First-principles data

an extra Ga atom in borosilicate glass with four B to 15 Si (charge +2, Fermi level at mid-gap, mean over cells' lowest sites) was studied in HSE06 on r2SCAN geometries (remark: not checked against measurements; the glass is a bond-switching model), where its solution energy (against a free Ga atom) equals 1.36 eV. the gas-phase reaction SbI3 + NH3 → SbI2(NH2) + HI was studied in ωB97M-V (remark: not checked against measurements; the saddle lies below the separated products; the barrier from the reactants' complex may be much higher), where its activation enthalpy at 298 K (one step, from separated reactants) equals 71.1 kJ/mol, its Gibbs energy of activation at 298 K and 1 bar (one step, from separated reactants) equals 112 kJ/mol, its Gibbs energy of activation at 500 K and 1 bar (one step, from separated reactants) equals 141 kJ/mol, its Gibbs energy of activation at 700 K and 1 bar (one step, from separated reactants) equals 169 kJ/mol and its activation entropy at 298 K and 1 bar (one step, from separated reactants) equals -137 J/(mol K). the elementary step SiBrCl3* → SiBrCl2* + Cl* on the Si-terminated (210) surface of TiSi (cell with b < c < a) was studied in harmonic transition-state theory on RPBE//rev-vdW-DF2 (remark: the reactant is unbound in this method, so this means little), where its log10 of the forward rate constant in s⁻¹ (200 °C) equals 6.2, its log10 of the forward rate constant in s⁻¹ (300 °C) equals 7.3 and its log10 of the forward rate constant in s⁻¹ (400 °C) equals 8.0. Cr_Si in α-quartz silica (spin magnetic moments of 1 and 2 μB in charge states +1 and 0, respectively) was studied in DD-r2SCAN (remark: from an extrapolated curve; such barriers missed their lab check, and real ones can be far lower), where its classical capture barrier from the configuration-coordinate curves (hole capture at charge 0) equals 0.25 eV. An O atom (bonded to 1 In, 1 Ga and 2 Zn; 3.99 Å from the defect) at interstitial H (charge -1; as a hydroxyl; nearest metals In at 2.5 Å, Ga at 2.6 Å, Ga at 2.7 Å, In at 2.8 Å and Ga at 2.9 Å) in amorphous form of InGaZnO4 was studied in r²SCAN (remark: not checked against measurements; a learned potential made the glass; metals trap two of the electrons, and in HSE06 such forms are almost never as stable as charge +1; without the cell's charged background, about 0.2 eV higher per unit of positive charge; with the core hole its sign may differ), where its initial-state O 1s binding-energy shift (relative to its element's mean in the defect-free film) equals 0.47 eV and its initial-state O 1s binding-energy shift (relative to the same atom without the defect) equals 0.25 eV. Within HSE06, Se_O in t-zirconia (remark: the host's gap may be too narrow) is found to have a transition level above valence band (+2/0) of 2.78 eV and a transition level below conduction band (+2/0) of 2.95 eV. Within ωB97M-V//ωB97X-D3(BJ), the gas-phase dissociative ionization e⁻ + ZrCpCl → ZrCp⁺ + Cl + 2 e⁻ (remark: not checked against measurements) is found to have a thermochemical threshold energy at 0 K of 10.98 eV. Within r²SCAN, the (111) intrinsic stacking fault in GaP (gallium phosphide) (F-43m) (εzz = −3% (z ∥ plane normal), enthalpy at the corresponding fixed σzz) (remark: not checked against measurements) is found to have a fault energy of 70.5 mJ/m². An O vacancy (charge +1; the missing O was bonded to 2 In and 1 Ga; nearest metals Ga at 1.9 Å, In at 2.2 Å, In at 2.6 Å, In at 3.5 Å and In at 3.7 Å) in amorphous In-Ga-Zn-O (In:Ga:Zn = 3:1:1) was studied in r²SCAN (remark: not checked against measurements; a learned potential made the glass; it may ionize in a larger cell; this form is never the stable one in HSE06), where its standard deviation of the whole ESR pattern from In, Ga and H hyperfine splittings equals 108.2 mT, its standard deviation of the whole ESR pattern from In, Ga and H hyperfine splittings (without the nucleus that adds most) equals 59.5 mT and its participation ratio of the spin (as a share of a cell of about 170 atoms) equals 0.056. The reaction PH3(g) → PH2* + H* (dissociative adsorption; PH2 goes to the Ga atom and H to the As atom) at the two atoms of one dimer (bare Ga and bare As) on clean GaAs(001) with α-type c(4×4) reconstruction (middle dimer in its block, cell area 1.28 nm²) was studied in RPBE//r2SCAN+rVV10 (remark: not checked against measurements), where its adsorption energy before reaction (negative if bound) equals -0.26 eV and its reaction energy (from the separated reactants to the product) equals 0.01 eV. Within r2SCAN-D4//PBE0-D3(BJ), the gas-phase reaction GeEt4 + HF → GeEt3F + C2H6 is found to have a reaction enthalpy at 298 K of -104.7 kJ/mol. HfCl4 adsorbed on a full inhibitor layer of HCOOH (bound by HCOOH → CHO2* + ½ H2; 7.4 per nm²), less one molecule per cell, on bare W(110) (1.48 nm² cell) was studied in transition-state theory on r2SCAN+rVV10 (remark: not checked against measurements; with estimated vibrations), where its Arrhenius activation energy of molecular desorption (250 °C) equals 1.90 eV, its log10 of the prefactor of molecular desorption in s⁻¹ (250 °C) equals 18.3, its log10 of the rate constant of molecular desorption in s⁻¹ (150 °C) equals -4.3, its log10 of the rate constant of molecular desorption in s⁻¹ (250 °C) equals 0.0 and its log10 of the rate constant of molecular desorption in s⁻¹ (350 °C) equals 2.9. Mo_i in wurtzite gallium nitride (P63mc) (total spin moment of 0 μB in the +4 charge state and 1 μB in the +3 charge state, with a metastable structure in the +3 charge state) was studied in HISS (remark: a lower electronic state was found; an unsure charge correction; such barriers missed their lab check, and real ones can be far lower), where its Marcus capture barrier (electron capture at charge +4) equals 0.50 eV, its classical capture barrier from the configuration-coordinate curves (hole capture at charge +3) equals 0.00 eV and its Marcus capture barrier (hole capture at charge +3) equals 0.00 eV. Within r²SCAN, an O atom (bonded to 3 Al at 1.76 to 1.82 Å; 4.9 Å into the amorphous Al2O3 from the electrode's outer plane) in a stack of Mo(110)/amorphous Al2O3/Mo(110) stack (remark: one small model of the interface; the stack has a lower, rebuilt form) is found to have a Bader charge of O (ground state) of -1.73 e and a gain of electrons on the atom with a core hole (in the bands within about 1 eV of the Fermi level) of 0.00. The etch step (*Ge)GeF3 + HF(g) + HF(g) → *GeH + GeF4(g) + HF(g) (HF breaking the last Ge-Ge back bond, with a second HF as the proton's relay; once the site has reacted with 2 HF) on Ge(100)-(2×1):H with one H per dimer atom (1.28 nm² slab model) was studied in HSE06-D3(BJ)//r2SCAN+rVV10 (remark: not checked against measurements; may include the relief of strain in an etched pit; other bonds change too), where its reaction energy (from the separated reactants to the separated products) equals 1.70 eV. Within r²SCAN, polar orthorhombic (Pca21) HfO2 with Ce on 6.25% of the cation sites (coherently strained (111) film, -1% biaxial, disorder represented by one Hf30Ce2O64 quasirandom cell, single ferroelectric domain, 1-axis long, 3-axis parallel to the fluorite-referenced polarization) (remark: not checked against measurements) is found to have a piezoelectric constant e33 of -1.40 C/m², a piezoelectric constant e31 of -1.54 C/m², a piezoelectric constant e32 of -1.43 C/m², a piezoelectric constant e15 of -0.19 C/m² and a piezoelectric constant e24 of 0.66 C/m². tetragonal (P42/nmc) ZrO2 with Y on 12.5% of the cation sites and compensating vacancies on 3.12% of the O sites, with the dopants filling adjacent cation planes in turn, normal to the polar phase's b axis (stress-free, Zr28Y4O62 cell) was studied in r2SCAN+rVV10 (remark: not checked against measurements; the tetragonal cell is distorted, and is tetragonal only on average), where its Hill bulk modulus equals 191 GPa and its Hill shear modulus equals 66 GPa. an unsupported (011) nanosheet comprising 8 cationic layers of orthorhombic Pca21-HfO2 (polar c axis, -3% in-plane biaxial strain, unpassivated) was studied in HSE06 on r2SCAN+rVV10 geometries (remark: not checked against measurements; it may have no barrier to the lower form; only metastable; the k-mesh can miss a band edge), where its electron affinity (from the bulk band edge, polarization's positive face) equals 1.15 eV and its electron affinity (from the bulk band edge, polarization's negative face) equals 2.82 eV. the gas-phase reaction TeH(hmds) → Te + SiMe3(NHSiMe3) (hmds: bis(trimethylsilyl)amido) was studied in CCSD(T)//PBE0-D3(BJ) (remark: not checked against measurements; spin-orbit coupling is treated only roughly), where its reaction enthalpy at 298 K equals 48.7 kJ/mol. gaseous AuMe(CO)⁻ (doublet, anion of: carbonyl(methyl)gold) was studied in ωB97X-D3(BJ), where its zero-point energy equals 1.109 eV, its lowest harmonic wavenumber equals 56 cm-1 and its highest harmonic wavenumber equals 3061 cm-1. Within r2SCAN+rVV10, ZrCp(NMe2)3 adsorbed on bare RuAl(110) (coverage 1.00 per nm², intact) is found to have a deformation energy of the surface of 0.63 eV, a deformation energy of the adsorbate of 1.65 eV, an interaction energy of the deformed adsorbate and surface of -5.22 eV and a nonlocal dispersion term of the adsorption energy of -1.32 eV. The reaction NiI* + Cl* → Ni vacancy + NiClI(g) at a top Ni atom (originally bonded to 5 Cl) on NiCl2(10-14) (1.44 nm² cell) was studied in RPBE//r2SCAN+rVV10 (remark: not checked against measurements), where its desorption energy of the etch product equals 1.22 eV. Titanium-vacancy-assisted migration of titanium-site tin in α-titanium (P63/mmc) (path: the lowest for long-range travel within one plane) was studied in GGA-PBEsol (remark: a rival form or path lies close; this method missed its lab check), where its lowest principal value of the saddle's elastic dipole less the ground state's orientation average (positive if it expands the crystal) equals -6.1 eV, its middle principal value of the saddle's elastic dipole less the ground state's orientation average (positive if it expands the crystal) equals -1.6 eV and its highest principal value of the saddle's elastic dipole less the ground state's orientation average (positive if it expands the crystal) equals 3.3 eV. Hf_B in zincblende boron arsenide (1×10²⁰ cm⁻³ defects in the +1 charge state, Hf displaced from the lattice site on relaxation, without phonon–carrier scattering) was studied in r2SCAN + T-matrix and Boltzmann transport (remark: this method missed its lab check on dopants that give free carriers), where its reduction of the lattice thermal conductivity at 300 K equals 94 % and its added thermal resistivity at 300 K equals 11 m K/kW.